Relaxed structures from a DFT study of the aqueous cleavage of the Si-Ge bond of SiH2(GeH3)-GeH3 (a cluster model of SiGe) by HF; 6 further explicit waters

They can include metastable forms and fragments. Learned potentials proposed many of the starting structures.

The reactants' complex (1 F, 2 Ge, 21 H, 6 O and 1 Si atoms, singlet), relaxed in B3LYP-D4 in a continuum of water:
31
pbc="F F F"
Ge -1.187 3.228 -1.328
Si -1.699 1.705 0.442
Ge -0.319 2.132 2.345
F -1.848 -2.679 0.074
O 1.81 -1.045 1.128
O 1.789 0.773 -0.926
O 2.116 -3.012 -0.744
O -0.531 -1.782 2.253
O 0.016 -0.167 -2.761
O -0.344 -2.618 -1.748
H -1.82 4.609 -1.055
H -1.722 2.711 -2.682
H 0.337 3.423 -1.46
H -3.13 1.855 0.825
H -1.498 0.31 -0.022
H -0.603 3.542 2.905
H -0.576 1.112 3.475
H 1.173 2.064 1.962
H -1.079 -2.078 1.489
H 2.464 -0.904 1.829
H 2.097 -2.356 -0.005
H 1.771 0.187 -0.131
H 1.619 1.667 -0.594
H 0.569 -2.821 -1.398
H 2.236 -3.875 -0.319
H -1.009 -1.031 2.638
H 0.956 -1.266 1.589
H 0.619 0.251 -2.093
H -0.77 0.4 -2.789
H -1.162 -2.636 -0.764
H -0.277 -1.698 -2.134

The products' complex (1 F, 2 Ge, 21 H, 6 O and 1 Si atoms, singlet), relaxed in B3LYP-D4 in a continuum of water:
31
pbc="F F F"
Ge 2.351 1.457 -0.095
Si 1.577 0.156 -1.944
Ge 2.229 -2.579 1.345
F 3.043 -0.225 -2.685
O -0.511 0.583 -1.063
O -1.8 2.226 1.951
O -2.792 -2.196 0.341
O -1.078 -0.39 1.412
O -1.103 3.18 -0.525
O -2.424 -1.078 -2.148
H 3.884 1.357 0.074
H 1.698 1.024 1.232
H 2.008 2.95 -0.308
H 0.941 0.885 -3.061
H 1.084 -1.211 -1.688
H 1.11 -3.117 0.439
H 2.99 -3.756 1.982
H 3.2 -1.724 0.515
H -1.724 -0.438 -1.869
H -1.337 2.944 0.408
H -0.734 1.548 -0.98
H -1.548 1.278 1.853
H -1.266 2.554 2.691
H -3.721 -2.092 0.595
H -2.735 -1.855 -0.587
H -0.629 0.223 -0.146
H -0.374 -0.84 1.904
H 1.612 -1.713 2.459
H -0.237 3.612 -0.462
H -1.725 -1.093 1.138
H -1.988 -1.67 -2.779

An intermediate (1 F, 2 Ge, 21 H, 6 O and 1 Si atoms, singlet), relaxed in B3LYP-D4 in a continuum of water:
31
pbc="F F F"
Ge 0.657 1.77 -0.318
Si 0.327 0.211 -2.104
Ge 2.65 0.543 -2.988
F -1.486 -0.147 -1.481
O 0.567 -1.828 1.725
O -0.288 0.173 3.088
O -1.577 -2.014 0.408
O 2.774 -1.51 0.388
O -2.823 -0.222 2.136
O -3.287 1.261 -0.092
H -0.524 1.976 0.659
H 1.879 1.361 0.539
H 1 3.162 -0.904
H 0.553 -1.242 -1.891
H -0.313 0.677 -3.362
H 3.016 1.97 -3.515
H 3.023 -0.374 -4.202
H 3.811 0.249 -1.978
H -1.536 -1.381 -0.352
H 1.402 -1.659 1.17
H 0.342 -0.997 2.285
H 0.029 1.015 2.725
H -1.239 0.118 2.81
H -0.265 -1.951 1.104
H -2.147 -1.548 1.062
H 2.91 -0.61 0.046
H 2.797 -2.076 -0.4
H -3.608 -0.301 2.699
H -3.071 0.391 1.394
H -2.964 2.17 0.005
H -2.611 0.813 -0.656

An intermediate (1 F, 2 Ge, 21 H, 6 O and 1 Si atoms, singlet), relaxed in B3LYP-D4 in a continuum of water:
31
pbc="F F F"
Ge -1.67 1.535 2.421
Si -1.43 1.455 0.046
Ge 1.891 2.634 0.506
F -2.794 0.595 -0.452
O 1.931 -1.296 -1.477
O -2.266 -2.101 -0.694
O 1.649 -1.117 1.039
O -0.811 -2.051 1.664
O -0.266 -2.076 -2.553
O 2.543 1.042 -2.383
H -0.477 0.862 3.121
H -1.744 3.001 2.893
H -2.966 0.82 2.869
H -0.357 0.606 -0.503
H -1.624 2.727 -0.684
H 2.02 3.857 1.528
H 0.268 2.603 0.624
H 2.05 1.522 1.657
H 2.456 1.656 -1.604
H 2.183 -0.375 -1.845
H 1.802 -1.209 -0.449
H 1.039 -1.582 -1.899
H -2.992 -2.734 -0.813
H 0.738 -1.426 1.292
H 1.703 -0.177 1.302
H -0.758 -2.94 2.046
H -1.353 -2.152 0.847
H -1.019 -2.086 -1.91
H -0.542 -1.478 -3.265
H 3.476 1.102 -2.647
H -2.68 -1.216 -0.675
